Calculated properties

* thermal ALD of Ru on Ru(10-11) from Ru(cymene)(chd), then O2, then H2, doses: 10 Pa for 2 s then 100 Pa for 10 s then 100 Pa for 10 s, with 5 s purges, chd: 1,3-cyclohexadiene, cymene: p-cymene: a mean-field microkinetic model on r2SCAN+rVV10//rev-vdW-DF2 (worse than guessing on published processes) (remark: this model missed its lab check; the model has no sink for the precursor's carbon, so any that stays limits growth; saturation is unsure, as dense layers rebuild the surface; no growth of Ru; that may be false, as this functional puts deposition too far uphill; a gap in growth may be false, as a full layer can jam in the model) net Ru GPC at 200 °C 0.017 atoms/nm²